Task: estimate the r²SCAN+rVV10 result for Cu2InAlSe4 in I-4 (temperature: 300, grain: 20).
Answer: c-axis lattice thermal conductivity at 300 K from the Boltzmann transport equation with r2SCAN 5.44 W/(m·K)